Computed values

Task: estimate the DFT-HSE06 result for GeK2MgS4 (I-42m).
Answer: calculated E_g (direct) 4.09 eV

Q: What does DFT-r2SCAN give for CuGe3Li2Y3 (R3m)?
A: The compression modulus is 73 GPa.

Task: estimate the DFT-HSE06 result for AgAuSe (Fddd).
Answer: calculated E_g (direct) 1.40 eV

Task: estimate the DFT-HSE06 result for SrGeTeO6 (P312).
Answer: calculated E_g (direct) 5.38 eV

Q: What does DFT-r2SCAN give for CrRb4Se3 (Cc)?
A: The volume is 38 Å3/atom.

Q: What does r²SCAN+rVV10 give for Na2ZnS2 (P-42m)?
A: The net spin moment is 0.0 μB/atom.

Q: What does DFT-r2SCAN give for O5Tl4W (F-43m)?
A: The crystal density is 6.06 g/cc, the formation energy ΔE_cp relative to the most competing phases is 93 meV per atom and the cohesive energy (E_coh) is 4.39 eV per atom.

Q: What does DFT-r2SCAN give for Mg2O7STe (P1)?
A: The volume is 14 Å3/atom.

Q: What does r²SCAN+rVV10 give for Br3ReSe (C2/m)?
A: The E_f is -0.4 eV per atom.

Task: estimate the r²SCAN+U result for Mn2O6Ti (C2/m).
Answer: max. atomic moment 2.65 Bohr magnetons, saturation magnetization 0.00 T and FM stabilisation energy against the most favourable competing order -2.7 meV per magnetic atom

Q: What does DFT-PBE give for CCo3In (Pm-3m)?
A: The net spin moment is 0.0 μB/atom.

Task: estimate the DFT-r2SCAN result for wolframite-type MgMoO4 (P2/c).
Answer: crystal density 4.69 g/cc, formation energy ΔE_cp relative to the most competing phases 6 meV per atom and cohesive energy (E_coh) 5.60 eV per atom

Q: What does DFT-PBEsol give for beta-Cu2O7P2?
A: The max. atomic moment is 0.59 Bohr magnetons, the saturation magnetization is 0.00 T and the FM stabilisation energy against the most favourable competing order is -46 meV per magnetic atom.

Task: estimate the DFT-r2SCAN result for Eu3Lu3N4O2 (P4/mmm).
Answer: E_f -2.2 eV per atom

Task: estimate the G0W0@HSE06 result for FeO (C2/c) (start: HSE06).
Answer: HSE06+G0W0 band gap 2.40 eV, smallest direct QP gap between same-spin bands from one-shot GW on HSE06 2.40 eV, exchange splitting of the conduction band minimum from G0W0 on top of HSE06 0.00 eV and energy separation between spin-up and spin-down valence band maxima from one-shot GW on HSE06 0.00 eV

Task: estimate the DFT-r2SCAN result for Au2CaScSi2 (P-6m2).
Answer: modulus of elasticity in shear 54 GPa and E 135 GPa